Calculated properties

1. BeTe (space group F-43m): HSE calculated least direct gap 4.49 eV, calculated band gap with spin-orbit coupling 2.38 eV; vs lab value: smallest direct gap = 4.1 eV (298 K), band gap = 2.8 eV (indirect)
2. orthorhombic BaSrDy4O8 (space group Pmc21, orthorhombic): PBE0 (remark: 4f levels left out) calculated least direct gap 5.67 eV, calculated band gap with spin-orbit coupling 5.66 eV
3. orthorhombic InOBr (indium oxybromide) (space group Pmmn, orthorhombic): HSE calculated least direct gap 3.51 eV
4. monoclinic Ac5Rh2O12 (space group C2/m, monoclinic): HSE calculated least direct gap 0.69 eV
5. monoclinic Na2H4TeO6 (sodium tellurate dihydrate) (space group C2/c, monoclinic): HSE calculated least direct gap 4.93 eV, calculated band gap with spin-orbit coupling 4.93 eV
6. orthorhombic Pb2Pa2O7 (space group Cmmm, orthorhombic): HSE calculated least direct gap 3.84 eV, calculated band gap with spin-orbit coupling 3.11 eV, density 9.72 g/cm³, energy above competing phases 26 meV/atom